First-principles data

ilmenite SnCdO3(0001) surface (space group R-3), d_slab = 9.9 Å by MACE-MPA-0 (machine-learned potential) => surface energy γ 0.6 J/m^2
TiNbN2 (space group P-6m2), (11-20) surface, 8.7 Å film by DFT (PBEsol) => surface energy γ 2.9 J/m^2